Simulation summary

PBE+D3(BJ) predicts that trigonal Zr₄SSe₆Te (space group No. 156) has a theoretical density of 5.642 g cm⁻³, an average nearest-neighbor distance ⟨dNN⟩ of 2.679 Å, an a-axis lattice constant of 3.732 Å, a lattice parameter c of 24.36 Å and a mean bond length between the Zr site and its 6 nearest neighbours of 2.696 Å. DFT (PBEsol) gives tetragonal SrAl₂TiO₆ (space group No. 121) a theoretical density of 4.810 g cm⁻³, an average nearest-neighbor distance ⟨dNN⟩ of 1.958 Å, an a-axis lattice constant of 5.184 Å, a lattice parameter c of 7.333 Å and a mean bond length between the Ti site and its 4 nearest neighbours of 1.989 Å. DFT (r2SCAN) gives monoclinic hafnium oxide (space group No. 12) a theoretical density of 8.138 g cm⁻³, an average nearest-neighbor distance ⟨dNN⟩ of 1.984 Å, an a-axis lattice constant of 13.08 Å, a unit cell dimension b of 3.950 Å, a lattice parameter c of 6.961 Å and a conventional unit cell angle β of 107.1 deg. Experiment gives HfO2 (phase not stated) a density of 10.2 g/cm³. DFT (r2SCAN) predicts that tetragonal ordered InAs₀.₅Sb₀.₅ (space group No. 115) has a theoretical density of 5.566 g cm⁻³, an average nearest-neighbor distance ⟨dNN⟩ of 2.714 Å, an a-axis lattice constant of 4.480 Å, a lattice parameter c of 6.337 Å and a mean bond length between the In site and its 4 nearest neighbours of 2.745 Å. PBE+D3(BJ) predicts that Al8Se7S (space group Cm) has a theoretical density of 3.443 g cm⁻³, an average nearest-neighbor distance ⟨dNN⟩ of 2.426 Å, an a-axis lattice constant of 33.07 Å, a unit cell dimension b of 3.709 Å, a lattice parameter c of 6.420 Å and a conventional unit cell angle β of 101.2 deg. DFT (PBEsol) gives TiAs (space group Fm-3m) a theoretical density of 6.056 g cm⁻³, an average nearest-neighbor distance ⟨dNN⟩ of 2.563 Å, an a-axis lattice constant of 5.126 Å and a mean bond length between the As site and its 6 nearest neighbours of 2.563 Å. DFT (PBE) predicts that spinel cadmium indate (biaxial ε∥ = +1.6%, (001) plane) has a theoretical density of 6.567 g cm⁻³, an average nearest-neighbor distance ⟨dNN⟩ of 2.210 Å, a shortest In–neighbor distance in the first coordination shell of 2.204 Å, a largest In–ligand distance in the first coordination shell of 2.234 Å and an out-of-plane strain normal to (001) of -2.089 %. In the lab, unstrained CdIn2O4 (spinel, Fd-3m) shows a density of 6.92 g/cm³ (powder). PBE+D3(BJ) predicts that orthorhombic InB₇N₈ (space group No. 35) has a theoretical density of 3.193 g cm⁻³, an average nearest-neighbor distance ⟨dNN⟩ of 1.492 Å, an a-axis lattice constant of 5.318 Å, a unit cell dimension b of 12.94 Å, a lattice parameter c of 4.574 Å and a mean bond length between the In site and its 3 nearest neighbours of 1.871 Å.